First-principles data

Q: What does r2SCAN give for Zn5Pd6Hf (space group Cmmm)?
A: The mean density of states in a window of roughly ±0.4 eV centred on EF is 0.312 states/eV per atom.

Task: estimate the HSE06 result for SnGe (space group P-4m2).
Answer: mean density of states in a window of roughly ±0.4 eV centred on EF 0.060 states/eV per atom

Task: estimate the HSE06 result for Al2Cu2Pt3Pd (space group Fmm2).
Answer: mean density of states in a window of roughly ±0.4 eV centred on EF 0.178 states/eV per atom, modulus of rigidity (Hill average) 73.61 GPa, modulus of elasticity (Hill average) 196.2 GPa, highest Γ-point phonon frequency of the simulation cell 343.6 cm⁻¹, ΔE_mix vs. Pmmm Pt2CuAl and Pmmm Pd2CuAl -4.408 meV per atom and νH 0.332

Q: What does r²SCAN+rVV10 give for Nb3Ir (space group Pm-3n)?
A: The mean density of states in a window of roughly ±0.4 eV centred on EF is 0.668 states/eV per atom.

Task: estimate the r²SCAN+SOC result for gallium replacing indium (10-fold site) in In6SrBa4 (space group P-6m2) (1 of 18 replaced).
Answer: mean density of states in a window of roughly ±0.4 eV centred on EF 0.641 states/eV per atom

Q: What does PBEsol give for LaZnGa3 (space group P-1)?
A: The mean density of states in a window of roughly ±0.4 eV centred on EF is 0.320 states/eV per atom.

Q: What does r2SCAN give for manganese replacing zirconium in rock-salt ZrC (space group Fm-3m) (1 of 16 replaced)?
A: The mean density of states in a window of roughly ±0.4 eV centred on EF is 0.139 states/eV per atom, the spin polarization near the Fermi level is 3.70 %, the net spin magnetic moment per cell is 2.842 μ_B and the maximum spin magnetic moment on a single atom is 3.065 μ_B.

Task: estimate the PBEsol result for neutral nitrogen at an interstitial site in RhRu5 (space group P-6m2) (simulation box of 54 atoms).
Answer: mean density of states in a window of roughly ±0.4 eV centred on EF 0.886 states/eV per atom

Task: estimate the r2SCAN result for Ru4FeAl3 (space group P4/mmm).
Answer: mean density of states in a window of roughly ±0.4 eV centred on EF 0.593 states/eV per atom and maximum spin magnetic moment on a single atom 2.748 μ_B

Q: What does r²SCAN+SOC give for Sr2Rh5Ge4 (space group Fmmm)?
A: The mean density of states in a window of roughly ±0.4 eV centred on EF is 0.380 states/eV per atom.

Q: What does optB86b-vdW give for kotulskite (PdTe) (space group P6_3/mmc)?
A: The mean density of states in a window of roughly ±0.4 eV centred on EF is 0.525 states/eV per atom.

Task: estimate the PBEsol result for MnFe2PtNi2 (space group Pm).
Answer: mean density of states in a window of roughly ±0.4 eV centred on EF 0.946 states/eV per atom, spin polarization near the Fermi level -11.86 %, modulus of rigidity (Hill average) 91.20 GPa, modulus of elasticity (Hill average) 234.4 GPa, maximum spin magnetic moment on a single atom 3.225 μ_B and νH 0.285